At the r2SCAN+rVV10 level, a shorted capacitor of tetragonal (P4mm) BaTiO3 (001) between SrO-ended SrRuO3(001) electrodes (17 cation planes thick, ending in TiO2, cubic perovskite SrRuO3 strained to fit the film, abrupt single-domain model, with Zr in place of all the outermost cations at its top interface, polarized away from the top interface, planes counted from the interface that the polarization points away from) (remark: not checked against measurements) shows a polar cation–anion offset (out of plane, cation plane no. 1) of 0.23 Å, a polar cation–anion offset (out of plane, cation plane no. 2) of 0.08 Å, a polar cation–anion offset (out of plane, cation plane no. 3) of 0.10 Å, a polar cation–anion offset (out of plane, cation plane no. 4) of 0.10 Å, a polar cation–anion offset (out of plane, cation plane no. 5) of 0.11 Å and a polar cation–anion offset (out of plane, cation plane no. 6) of 0.09 Å.
At the r²SCAN level, C incorporated on the O sublattice in alpha-quartz silicon dioxide (space group P3_221, #154) (charge -2, C1 symmetry, atom: the defect's C, with 3 Si as neighbours) shows an ωE (stiffest axis, all other atoms clamped) of 1026 cm⁻¹, a ν̃_E (intermediate-stiffness axis, all other atoms fixed) of 945 cm⁻¹ and a lowest principal Einstein frequency of the atom with the rest of the lattice held fixed of 403 cm⁻¹.
At the r2SCAN+rVV10 level, the etch step (*Si)2(*SiI)SiI + I2(g) → (*Si)(*SiI)SiI2 + *SiI (I2 breaking the Si-Si back bond) on Si(100)-(2×1), with one I on each dimer atom (1.18 nm² cell) (remark: a ligand bridges two atoms, which the equation doesn't show; includes the strain of a crowded layer) shows a length of the new Si-I bond in the product (shorter of two) of 2.50 Å and a length of the new Si-I bond in the product (longer of two) of 2.71 Å.
At the r²SCAN level, an O atom (bonded to 2 Ga and 1 Zn; 3.66 Å from the defect) at interstitial H (charge +1; as a hydroxyl; nearest metals Zn at 2.5 Å, Zn at 2.5 Å, In at 2.7 Å, Ga at 3.0 Å and Ga at 3.0 Å) in a-InGaZnO4 cooled at a rate of 270 × 10¹² K/s (remark: such values missed their lab check; a learned potential made the glass) shows a ¹⁷O quadrupole coupling C_Q (eQV_zz/h) of 5.12 MHz and a ηQ of 0.78.
According to rev-vdW-DF2, an ordered monolayer of the amine C4H11N (R-NH2 → RNH2*, R = butyl) on (111) face of bare copper (molecules packed at 3.64 per nm², 1 to a cell) has a no. of gauche bonds in tails of 0 per cell, an avg. no. of bonds to substrate of 1 per molecule and a N(molecule)–Cu(surface) bond length of 2.19 Å.
According to transition-state theory on r2SCAN+rVV10, Mo(C6H6)2 adsorbed on bare molybdenum(110) (A = 1.12 nm² per cell) (remark: a structure isn't fully relaxed; crowded by its periodic images; the adsorbed molecule has a nearly broken bond) has a molecular desorption activation energy from the local Arrhenius slope at 250 °C of 4.64 eV, a lg(A/s⁻¹) for desorption of the undissociated molecule, T = 250 °C of 17.9, a log10 of the molecular desorption rate constant in s⁻¹ at 150 °C of -37.4, a log10 of the molecular desorption rate constant in s⁻¹ at 250 °C of -26.8, a log10 of the molecular desorption rate constant in s⁻¹ at 350 °C of -19.6 and a log10 of the molecular desorption rate constant in s⁻¹ at 450 °C of -14.5.
According to r2SCAN + a Boltzmann size-effect model, hexagonal vanadium diboride ((11-20)-oriented single crystal, current direction [0001], completely diffuse boundary scattering at the surfaces) (remark: not checked against measurements; its bulk resistivity comes from a calculation that missed its lab check) has a 295 K resistivity of a square nanowire, 5 nm × 5 nm cross-section of 18.1 micro-ohm cm, a 295 K resistivity of a square nanowire, 10 nm × 10 nm cross-section of 12.1 micro-ohm cm and a 295 K resistivity of a square nanowire, 20 nm × 20 nm cross-section of 9.11 micro-ohm cm.
According to B2GP-PLYP-D3(BJ)//ωB97X-D3(BJ), the process HSCH2CH2SH(g) + e⁻ → HSCHCH2SH(g) + H⁺(g) + 2e⁻ (parent molecule: 1,2-ethanedithiol) (remark: not checked against measurements) has a 0 K thermochemical limit for the reaction of 17.43 eV.
According to PBEsol, interstitial Ti in HfZrO4 (space group Pc) (an ordered alloy, in the lowest form on its migration path) (remark: depends on the cell's size; a rival form or path lies close; the supercell may bias an open shell's anisotropy; not checked against measurements) has a lowest eigenvalue of the elastic dipole tensor in charge state +2, with the Fermi level at the VBM (positive for lattice expansion) of 17.0 eV, an intermediate principal value of the elastic dipole tensor (positive = expansive) for charge state +2, Fermi level at the VBM of 18.6 eV and a highest principal component of the elastic dipole tensor, P_max (charge state +2, Fermi level at the valence band maximum, positive for expansion of the host) of 27.2 eV.
According to transition-state theory on r2SCAN+rVV10, the reaction WF6 → WF5* + F* at a full inhibitor layer of acetic acid (bound by AcOH → C2H3O2* + ½ H2; 5.6 per nm²) on bare TiN(100) slab (1.78 nm² supercell, gas pressure 10 Pa) (remark: not checked against measurements; from a constrained structure, not a true saddle; its electronic state is in doubt; other bonds change too; the adsorbed precursor is ionized, so this holds only at about one per cell; the inhibitors move aside, over an unknown barrier; with estimated vibrations) has an activation energy for reaction out of the adsorbed state from the Arrhenius equation at 400 °C of 0.70 eV, a log10 of the first-order pre-exponential factor for reaction of the adsorbed species in s⁻¹ at 400 °C of 10.9, a log k (base 10, k in s⁻¹) for the surface reaction from the adsorbed state at 400 °C of 5.6 and a log10(forward TOF / s⁻¹) at 400 °C, without the back reaction of 1.0.
According to r2SCAN+rVV10, an unsupported 8-cation-layer (011) slab cleaved from ferroelectric o-HfO2 (Pca21) (P along c, adsorption of 1 NH2⁻ on the P+ surface and 1 H⁺ on the P− surface per 37 Å²) (remark: not checked against measurements) has a surface energy (mean of both faces, relative to the crystal and free NH3 at 0 K) of 1.61 J m⁻², a formation energy relative to monoclinic P21/c bulk and gas-phase NH3 at 0 K of 511.3 meV per cation and a bulk energy of the parent phase with respect to monoclinic P21/c bulk of 44.8 meV per cation.
At the HSE06 level, W incorporated on the Al sublattice in α-aluminum oxide (space group R-3c, #167) (charge-state-specific ground-state geometry) (remark: the supercell may bias an open shell's anisotropy; not checked against measurements) shows a CTL (+1/0) referenced to the valence band edge, cell volume changed hydrostatically by -1.5% of 4.321 eV, a CTL (+1/0) referenced to the valence band edge, cell volume changed hydrostatically by +1.5% of 4.278 eV, a (+1/0) charge transition level above the VBM at -2% biaxial strain in the (001) plane of 4.326 eV, a (+1/0) charge transition level above the VBM at +2% biaxial strain in the (001) plane of 4.056 eV, a defect level E(+1/0) − Ev in the most stable orientation, uniaxially stressed along [100] to -1% strain of 4.310 eV and a defect level E(+1/0) − Ev in the most stable orientation, uniaxially stressed along [100] to +1% strain of 4.271 eV.